Computed values

Formula	Space group	Case	Functional	Result
SnPbGe2Te6	P312	biaxially strained by +0.5% in the (0001) plane	r²SCAN+rVV10	lowest ω_opt(Γ) (< 0 if imaginary) 25.37 cm⁻¹
CsMgH2F	P4/mmm	-	PET-MAD-S 1.6+D3(BJ) (machine-learned potential)	lowest ω_opt(Γ) (< 0 if imaginary) 166.2 cm⁻¹
BaB2SiSe6	P1	-	PBEsol	lowest ω_opt(Γ) (< 0 if imaginary) 59.63 cm⁻¹; average ε∞ 7.436; polarization-averaged long-wavelength refractive index 2.727
Mg4RhPd2Au	R-3m	+2% [0001] uniaxial strain	PET-MAD-S 1.6 (machine-learned potential)	lowest ω_opt(Γ) (< 0 if imaginary) 74.72 cm⁻¹